Computed values

strontium manganese oxide (Sr₂Mn₂O₅) in Pbam, under biaxial strain of +0.75% in the (010) plane; MACE-MPA-0 (machine-learned potential) (remark: not the ground state); strain energy 0.657 meV atom⁻¹; direction-averaged in-plane stress σip (positive for tension) 1.054 GPa
cadmium zinc oxide (CdZnO₂) in P3m1, under biaxial strain of -0.75% in the (0001) plane; GGA-PBE; strain energy 0.858 meV atom⁻¹; direction-averaged in-plane stress σip (positive for tension) -1.159 GPa
In8 S3 Se5 in P3m1, sheared by +2.25% between the [11̄00] and [112̄0] axes; MACE-MPA-0+D3(BJ) (machine-learned potential); strain energy 0.996 meV atom⁻¹; shearing stress (τ) 0.487 GPa
tetragonal Ru₂Si₃, under biaxial strain of +0.75% in the (001) plane; SevenNet-l3i5 (machine-learned potential); strain energy 1.441 meV atom⁻¹; direction-averaged in-plane stress σip (positive for tension) 2.251 GPa
Al1 Co4 O8 Si1 in F4̄3m, uniaxially strained by -1.2% along [111]; PET-OMat-S (machine-learned potential); strain energy 0.960 meV atom⁻¹; uniaxial normal stress (compression negative) -2.695 GPa
intermetallic Al₂Au in I4/mcm, (110) plane strained biaxially by +2.25%, remaining dimensions unchanged; PET-OMAD-S (machine-learned potential); strain energy 11.75 meV atom⁻¹; direction-averaged in-plane stress σip (positive for tension) 4.549 GPa
tin germanide (Sn₂Ge₃) in R3̄m, under biaxial strain of +0.8% in the (0001) plane; GFN1-xTB (tight binding); strain energy 1.081 meV atom⁻¹; direction-averaged in-plane stress σip (positive for tension) 0.848 GPa
Ba2H3NO6 in P-62m, +2% uniaxial strain along [0001]; PBE+D4; strain energy 1.362 meV atom⁻¹; uniaxial normal stress (compression negative) 1.578 GPa
Ge1 N4 Si2 in R3m, under biaxial strain of +3.6% in the (112̄0) plane; DFT-LDA (remark: doubtful); strain energy 46.47 meV atom⁻¹
nitratine (NaNO₃), under biaxial strain of +0.75% in the (0001) plane; SevenNet-l3i5+D3(BJ) (machine-learned potential); strain energy 0.272 meV atom⁻¹; direction-averaged in-plane stress σip (positive for tension) 0.469 GPa
HfW2TiO8 in Pmmm, -1.6% biaxial strain in the (010) plane; PET-OMat-S (machine-learned potential) (remark: doubtful: it relaxed to a cell whose proportions differ from the given one's by over 8%); strain energy 11.07 meV atom⁻¹; direction-averaged in-plane stress σip (positive for tension) -9.553 GPa
magnesium zinc oxide (MgZnO₂) in Pmc2₁, uniaxially strained by -1.6% along [100]; DFT-LDA; strain energy 1.191 meV atom⁻¹; uniaxial normal stress (compression negative) -2.089 GPa